Simulation summary

Formula & Space group & System & Theory & Remark & Result \\
\hline
CaSrTe4(100) slab & P4/nbm & film thickness 6.8 Å & HSE06 hybrid DFT & - & average nearest-neighbor distance ⟨dNN⟩ 2.943 Å; film thickness t from the outermost nuclear positions 5.716 Å; shortest interatomic distance 2.779 Å \\
Al4Co3Rh & P4/mmm & Ru at the Rh position (Ru_Rh), 1/4 substitution & BEEF-vdW & - & mean density of states in a window of roughly ±0.4 eV centred on EF 0.440 states/eV per atom \\
Ga2In6Te3Se5 & P3m1 & neutral vacancy on the In sublattice (V_In) (site 3 of 6), 48-atom cell, chemical potentials of the pure elements & PBEsol+D3 & doubtful: it includes the strain energy of another functional's geometry & ΔEf 3.3 eV \\
IrRuSrO6 & P312 & neutral native O interstitial (O_i), 27 atoms/cell & HSE06 hybrid DFT & doubtful & theoretical largest gap near EF 1.515 eV; theoretical energy gap between occupied and unoccupied states 1.515 eV; net spin magnetisation per cell 3 μ_B; maximum spin magnetic moment on a single atom 1.991 μ_B \\
FeCo7Ni2 & P3m1 & Zn substituting for Co (site 3 of 7), 14.3% Zn & DFT (PBEsol) & - & mean density of states in a window of roughly ±0.4 eV centred on EF 0.938 states/eV per atom; spin polarisation near the Fermi level -46.38 %; maximum spin magnetic moment on a single atom 2.340 μ_B \\
ZnMgSiO4 & C2/m & B at the Si position (B_Si), 1/4 substitution & HSE06 hybrid DFT & - & theoretical largest gap near EF 4.074 eV; theoretical energy gap between occupied and unoccupied states 1.111 eV; net spin magnetisation per cell 1 μ_B; maximum spin magnetic moment on a single atom 0.375 μ_B \\
Ni6Y2B(111) slab & Fm-3m & film thickness 13.4 Å & r2SCAN meta-GGA & doubtful: the average over energy may be far from the value at the Fermi level itself, and can even change the other way & mean density of states in a window of roughly ±0.2 eV centred on EF 0.490 states/eV per atom \\
Pd2ZrHf3 & P4mm & - & DFT-LDA & - & mean density of states in a window of roughly ±0.4 eV centred on EF 0.690 states/eV per atom \\
Zn6Pd5 & C2/m & Ni at the Pd position (Ni_Pd) (site 3 of 3), 1/15 substitution & DFT (PBEsol) & - & mean density of states in a window of roughly ±0.4 eV centred on EF 0.318 states/eV per atom \\
HfMnAs2O8 & I-4m2 & neutral vacancy on the As sublattice (V_As) (site 1 of 2), 36 atoms/cell & r²SCAN+rVV10 & not the ground state & net spin magnetisation per cell 10 μ_B; maximum spin magnetic moment on a single atom 4.068 μ_B \\
Ga2IrRuSr & I-4m2 & - & HSE03 & - & mean density of states in a window of roughly ±0.2 eV centred on EF 0.533 states/eV per atom \\
In2SnTeO8 & Cmmm & (010) surface, 3.5 Å film & DFT (PBEsol) & - & ionization potential (IP) 6.6 eV \\